{"formula": "tetragonal Cu2FePd", "sg": "I-4m2", "xc": "DFT (r2SCAN)", "DOS within ~0.2 eV of EF [states/eV per atom]": 0.744, "average electron speed at the Fermi level [10⁵ m/s]": 2.746, "spin polarization P close to the Fermi level [%]": -67.95, "max. atomic spin moment ms [μ_B]": 3.369, "M_orb for the most magnetic atomic species [μ_B]": 0.064}
{"formula": "orthorhombic Ca3NP2Y", "sg": "Immm", "case": "under uniaxial strain of +0.75% in the [001] direction", "xc": "GW (G0W0 from HSE06)", "calculated band gap Eg [eV]": 1.71}
{"formula": "TiMoNiAl5", "sg": "Pmm2", "xc": "PET-OMat-S (machine-learned potential)", "V/N [Å³ per atom]": 14.8}
{"formula": "orthorhombic FeGe2Lu", "sg": "Cmcm", "xc": "MACE-MPA-0 (machine-learned potential)", "E_f [eV per atom]": -0.40}
{"formula": "cubic FNa3S", "sg": "Pm-3m", "xc": "DFT (LDA)", "V/N [Å³ per atom]": 16.0}
{"formula": "trigonal Al2Hf2Ni3Pt", "sg": "P3m1", "xc": "DFT (r2SCAN)", "ρ_calc [g/cm³]": 10.90, "mean nearest-neighbour distance [Å]": 2.508, "length of lattice vector a [Å]": 4.105, "unit-cell edge length c [Å]": 8.162, "mean Pt-site bond distance (CN = 11) [Å]": 2.703}
{"formula": "rhombohedral Na2O6SZr", "sg": "R-3", "xc": "DFT (PBEsol)", "E_f [eV per atom]": -1.99}
{"formula": "cubic AlBi3O", "sg": "Pm-3m", "xc": "DFT (r2SCAN)", "V/N [Å³ per atom]": 24.0}
{"formula": "wurtz-stannite Ag2HgGeS4", "sg": "Pmn21", "xc": "DFT (PBEsol)", "E_f [eV per atom]": -0.24}
{"formula": "CaFeOS", "sg": "Cmc21", "xc": "DFT (PBEsol)", "max. atomic spin moment ms [μ_B]": 2.989}
{"formula": "NbSe", "sg": "P63/mmc", "case": "on the lattice of NbS", "xc": "DFT (LDA)", "DOS within ~0.2 eV of EF [states/eV per atom]": 0.594, "average electron speed at the Fermi level [10⁵ m/s]": 5.644}
{"formula": "tetragonal LaMnNSi", "sg": "P4/nmm", "case": "under uniaxial strain of -1.2% in the [001] direction", "xc": "hybrid DFT (HSE06)", "DOS within ~0.2 eV of EF [states/eV per atom]": 0.284, "spin polarization P close to the Fermi level [%]": -1.04, "max. atomic spin moment ms [μ_B]": 3.079}
{"formula": "orthorhombic Ag2CdPd4", "sg": "Immm", "xc": "SevenNet-0 (machine-learned potential)", "E_f [eV per atom]": -0.16}
{"formula": "orthorhombic Ag2IrMo2Pt3", "sg": "Pmm2", "case": "under uniaxial strain of -3% in the [001] direction", "xc": "DFT (r2SCAN)", "length of lattice vector a [Å]": 2.772, "unit cell dimension b [Å]": 4.612, "unit-cell edge length c [Å]": 9.563, "ρ_calc [g/cm³]": 16.09, "mean nearest-neighbour distance [Å]": 2.755, "distance from platinum to the closest atom in its first coordination shell [Å]": 2.757}
{"formula": "NbMn3Ga2C2", "sg": "P3m1", "case": "spins ferromagnetic", "xc": "SOGGA", "DOS within ~0.4 eV of EF [states/eV per atom]": 0.613, "spin polarization P close to the Fermi level [%]": -11.02, "max. atomic spin moment ms [μ_B]": 2.144}
{"formula": "tetragonal CoIr7", "sg": "I4/mmm", "xc": "DFT (LDA)", "total magnetic moment per atom [μ_B/atom]": 0.00}